When the reaction MoCl5 → MoCl5* (in which the surface's O-H bond parts) on GaN(0001) fully covered by OH and H2O in a 3:1 ratio, one per top Ga site (supercell area of 1.05 nm²) is calculated with optB88-vdW//r2SCAN+rVV10 (remark: r2SCAN+rVV10 missed its lab check on barriers; a lower, reacted state exists; from a constrained structure, not a true saddle; includes a surface proton's move; the polar slab has an unscreened field; the slab has a lower form), the activation energy from the adsorbed state is 1.29 eV.

When the reaction Si3H8 → SiH(SiH3)2* + H* on clean Si0.5Ge0.5(100)-p(2×2) with buckled dimers (supercell area of 1.22 nm²) is calculated with r2SCAN+rVV10 (remark: this method missed its lab check on barriers; a lower path may exist; one random arrangement of the alloy), the activation energy from the adsorbed state is 0.20 eV and the energy of the transition state with respect to the separated reactants is -0.57 eV.

When the reaction Mo(PhEt)(PhEt·H)* + H2 → MoH(PhEt)* + PhEt·H2 on β-Si3N4(0001) with 6.0 OH and 6.0 NH per nm², carrying the product of O-H* + Mo(PhEt)2 → O-Mo(PhEt)(PhEt·H)* (supercell area of 1.50 nm²) is calculated with optB88-vdW//r2SCAN+rVV10 (remark: not checked against measurements; a higher saddle may lie on the way; a lower path may exist; the reference surface relaxed to a lower form; the slab has a lower form; the surface rearranged as it relaxed), the activation energy from the adsorbed state is 1.05 eV and the energy of the transition state with respect to the separated reactants is 0.95 eV.

When the reaction butanal → butanal* (bound by its C and its O, with one of the surface's OH pulled off it and onto the C) on Cu2O(100) with 5.6×10¹⁴ cm⁻² bridging OH (copper native oxide model) (supercell area of 1.43 nm²) is calculated with r2SCAN+rVV10 (remark: this method missed its lab check on barriers), the activation energy from the adsorbed state is 0.78 eV and the energy of the transition state with respect to the separated reactants is 0.03 eV.

We ran r2SCAN+rVV10 on the reaction MoF6 → MoF4* + F* + F* at a full inhibitor layer of aniline (bound by aniline → C6H6N* + ½ H2; 2.6 per nm²) on clean (110) surface of molybdenum (supercell area of 1.54 nm²) (remark: not checked against measurements; the adsorbed precursor is ionized, so this holds only at about one per cell; the inhibitors move aside, over an unknown barrier) and found that its activation energy from the adsorbed state is 0.83 eV.

When the reaction O-H* + Mo(NMe2)4 → O-Mo(NMe2)3* + HNMe2 (Mo(NMe2)4 = tetrakis(dimethylamido)molybdenum) on amorphous HfO2 film surface with an areal OH density of 6.7/nm² (supercell area of 1.19 nm²) is calculated with HSE06-D3(BJ)//r2SCAN+rVV10 (remark: r2SCAN+rVV10 missed its lab check on barriers; a spin crossing wasn't calculated; a structure isn't fully relaxed; its electronic state is in doubt; one patch of a glass that a learned potential made; the path was followed in a higher electronic state), the activation energy from the adsorbed state is 0.18 eV.

When the reaction Hf(NMe2)4 → Hf(NMe2)3* + NMe2* (Hf(NMe2)4 = tetrakis(dimethylamido)hafnium) on clean (111) surface of rhodium (supercell area of 0.99 nm²) is calculated with rev-vdW-DF2//r2SCAN+rVV10 (remark: r2SCAN+rVV10 missed its lab check on barriers; crowded by its periodic images; its electronic state is in doubt; r2SCAN+rVV10's magnetism here may be an artefact), the activation energy from the adsorbed state is 0.78 eV and the energy of the transition state with respect to the separated reactants is -2.50 eV.

When the reaction Mo(C6H6)2 → Mo(C6H6)* + C6H6 on TiN(111), with a full layer of O in the places of the next N, and H on one O in three (0.93 nm² cell) is calculated with rev-vdW-DF2//r2SCAN+rVV10 (remark: r2SCAN+rVV10 missed its lab check on barriers; a lower path may exist; a structure isn't fully relaxed), the activation energy from the adsorbed state is 1.74 eV and the energy of the transition state with respect to the separated reactants is 0.85 eV.

We ran rev-vdW-DF2//r2SCAN+rVV10 on the reaction MoCl5 → MoCl5* (between the inhibitors) at a full inhibitor layer of 1-octanethiol (bound by OctSH → C8H17S* + ½ H2; 6.1 per nm²), less one molecule per cell, on clean (110) surface of tungsten (supercell area of 1.48 nm²) (remark: not checked against measurements; the adsorbed precursor is ionized, so this holds only at about one per cell; the inhibitors move aside, over an unknown barrier; the top may be a constrained point on the way into the layer) and found that its activation energy from the adsorbed state is 0.80 eV.

When the reaction O-H* + Ru(tmm)(CO)3 → O-Ru(CO)3(tmm·H)* (Ru(tmm)(CO)3 = tricarbonyl(trimethylenemethane)ruthenium) on α-cristobalite SiO2(101) with 4.9 single silanols per nm² (1.63 nm² cell) is calculated with ωB97M-V//r2SCAN+rVV10 (remark: r2SCAN+rVV10 missed its lab check on barriers; the saddle may be that of another motion), the activation energy from the adsorbed state is 1.33 eV and the energy of the transition state with respect to the separated reactants is 0.74 eV.

We ran r2SCAN+rVV10 on the reaction Mo(PhEt)2 → C16H19Mo* + H* (by C-H scission; Mo(PhEt)2 = bis(ethylbenzene)molybdenum) on bare Co(0001) (1.47 nm² cell) (remark: this method missed its lab check on barriers; a higher saddle may lie on the way; a lower path may exist; the adsorbed molecule has a nearly broken bond) and found that its activation energy from the adsorbed state is 0.44 eV.

We ran rev-vdW-DF2//r2SCAN+rVV10 on the reaction Ru(acac)2(CO)2 → Ru(acac)(CO)2* + acac* (Ru(acac)2(CO)2 = bis(acetylacetonato)dicarbonylruthenium) on amorphous TiO2 film surface with an areal OH density of 4.1/nm² (supercell area of 1.46 nm²) (remark: r2SCAN+rVV10 missed its lab check on barriers; a lower, reacted state exists; one patch of a glass that a learned potential made; the saddle may be that of another motion) and found that its activation energy from the adsorbed state is 0.74 eV.

When the reaction N-H* + Ru(dmbd)(CO)3 → N-Ru(CO)3(dmbd·H)* (Ru(dmbd)(CO)3 = tricarbonyl(2,3-dimethylbutadiene)ruthenium) on NH2/H-terminated Si(100)-(2×1) (one of each per dimer, all NH2 on the same side of the dimer row) (supercell area of 1.18 nm²) is calculated with optB88-vdW//r2SCAN+rVV10 (remark: r2SCAN+rVV10 missed its lab check on barriers; a lower path may exist), the activation energy from the adsorbed state is 1.66 eV and the energy of the transition state with respect to the separated reactants is 0.88 eV.

When the reaction MoOF3* + H2 → MoHF3(OH)* on AlN(0001), with NH2 on three in four of the top Al atoms and NH3 on the rest, carrying the product of N-H* + MoOF4 → N-MoOF3* + HF (1.00 nm² cell) is calculated with rev-vdW-DF2//r2SCAN+rVV10 (remark: not checked against measurements; the adsorbed and transition states count from slightly different forms of the surface; the polar slab has an unscreened field; the precursor's own reaction is doubtful; the reference surface relaxed to a lower form), the activation energy from the adsorbed state is 1.79 eV.

When the reaction C4H12NSi* → CH3* + C3H9NSi* at a full inhibitor layer of bis(dimethylamino)dimethylsilane (bound by SiMe2(NMe2)2 → SiC4H12N* + C2H6N*; 1.3 per nm²) on bare cubic TaN(100), distorted (1.54 nm² cell) is calculated with r2SCAN+rVV10 (remark: this method missed its lab check on layers' densities and losses; a structure isn't fully relaxed; its electronic state is in doubt; the ideal slab's distortion is peculiar to this cell), the energy barrier to reaction is 1.56 eV.

We ran r2SCAN+rVV10 on the reaction C2H3O2* → C2H2O + HO* at a full inhibitor layer of acetic acid (bound by AcOH → C2H3O2* + ½ H2; 7.2 per nm²) on clean (111) surface of platinum (supercell area of 1.67 nm²) (remark: this method missed its lab check on layers' densities and losses; a higher saddle may lie on the way; the saddle may be that of another motion) and found that its energy barrier to reaction is 3.59 eV.